First-principles data

Crystal  Theory  Remark  Result
TaON(11-1)/MgWO₄(11-1) interface  r2SCAN+rVV10  -  separation work 1.87 J/m²; minimum atom–atom distance between film and substrate 1.92 Å; interfacial dipole energy 0.274 eV
MgI₂(0001)/SrSiO₃(10-1) heterojunction  r2SCAN+rVV10 with HSE06 band edges  -  VBO (film − the substrate) 1.28 eV; CBO (film − the substrate) -1.04 eV
CaO(100)/BeSiN₂(010) heterojunction  r2SCAN+rVV10 with HSE06 band edges  -  VBO (film − the substrate) -1.44 eV; CBO (film − the substrate) -2.63 eV
Ir(100)/NiGe(011) interface  r2SCAN+rVV10  -  separation work 3.79 J/m²; minimum atom–atom distance between film and substrate 2.34 Å; work function of the film minus that of the substrate 0.931 eV
P63/mmc C(0001) on P4mm BaTiO3(100)  r2SCAN+rVV10  -  minimum atom–atom distance between film and substrate 3.35 Å; interfacial dipole energy 1.24 eV
RbErO₂(10-11)/GaAs(110) heterojunction  r2SCAN+rVV10 with HSE06 band edges  4f levels left out  VBO (film − the substrate) -1.97 eV; CBO (film − the substrate) 1.81 eV
Cmc21 BaMgF4(010) on Pn-3m Cu2O(110), fit 2  r2SCAN+rVV10 with HSE06 band edges  -  VBO (film − the substrate) -5.03 eV; CBO (film − the substrate) 2.48 eV
ZnSe(110)/tetragonal PbTiO₃(100) interface  r2SCAN+rVV10  -  separation work 0.572 J/m²; minimum atom–atom distance between film and substrate 2.01 Å; interfacial dipole energy 0.503 eV
BeO(10-10)/rhombohedral Ga₂O₃(10-11) interface  r2SCAN+rVV10  -  separation work 2.54 J/m²; minimum atom–atom distance between film and substrate 1.59 Å; interfacial dipole energy -0.253 eV
CdBr₂(0001) [4H polytype]/InP(111)B heterojunction  r2SCAN+rVV10 with HSE06 band edges  -  VBO (film − the substrate) -3.13 eV; CBO (film − the substrate) -0.628 eV
P63/mmc Zr(0001) on P63/mmc WS2(0001)  r2SCAN+rVV10 with HSE06 band edges  this method failed a lab check: a barrier's change between two metals on one substrate  E_c − E_F at the interface 0.657 eV; E_F − E_v at the interface 0.847 eV
PbO on HfS2  r2SCAN+rVV10 with HSE06 band edges  unreliable, as it has next to no gap; this method failed a lab check: barrier for holes  VBO (bottom layer − the top layer) -1.14 eV
Hf(0001)/AlInN₂(110) [wurtzite (10-10)] interface, coincidence cell 2  r2SCAN+rVV10  -  minimum atom–atom distance between film and substrate 2.04 Å; interfacial dipole energy 0.700 eV
P-3m1 HfS2(0001) on R-3m GeSb2Te4(0001)  r2SCAN+rVV10  -  separation work 0.245 J/m²; minimum atom–atom distance between film and substrate 3.57 Å; interfacial dipole energy 0.399 eV
RuAl(110)/K₂S(110) interface  r2SCAN+rVV10  this method failed a lab check: work of separation  separation work 0.998 J/m²
P-3m1 MgBe2N2(0001) on R-3c CaCO3(0001)  r2SCAN+rVV10 with HSE06 band edges  -  VBO (film − the substrate) 2.58 eV; CBO (film − the substrate) 0.875 eV
Na(110) contact on Si₂N₂O(010), coincidence cell 3  r2SCAN+rVV10 with HSE06 band edges  this method failed a lab check: a barrier's change between two metals on one substrate  E_c − E_F at the interface 2.95 eV; E_F − E_v at the interface 3.70 eV
PtTeSe/Bi₂Se₃ van der Waals heterostructure  HSE06 with r2SCAN's spin-orbit shift  -  calculated E_g(bottom layer) 0.915 eV; calculated E_g(top layer) 1.13 eV
Fd-3m MgCu2(111) on P-6m2 TaN(11-20)  r2SCAN+rVV10  -  separation work 3.07 J/m²; minimum atom–atom distance between film and substrate 2.01 Å; work function of the film minus that of the substrate -0.187 eV
Pmn21 Ag3PSe4(010) on Fd-3m Si(111)  r2SCAN+rVV10  -  minimum atom–atom distance between film and substrate 2.29 Å
SrS(100)/Ba₃In₂O₆(001) interface, coincidence cell 2  r2SCAN+rVV10  -  separation work 0.511 J/m²; minimum atom–atom distance between film and substrate 2.68 Å; interfacial dipole energy 0.798 eV
B(01-12)/Sr₄P₂O(001) heterojunction  r2SCAN+rVV10 with HSE06 band edges  -  VBO (film − the substrate) 0.521 eV; CBO (film − the substrate) 0.668 eV
GeH/SnSe₂ van der Waals heterostructure  HSE06 with r2SCAN's spin-orbit shift  unreliable, as it has next to no gap  calculated E_g(bottom layer) 1.45 eV; calculated E_g(top layer) 1.95 eV
GaZr/amorphous Al₂O₃  r2SCAN  a learned potential made the glass  Φ_m of the separated electrode 3.73 eV; W_sep (unrelaxed) 1.70 J/m²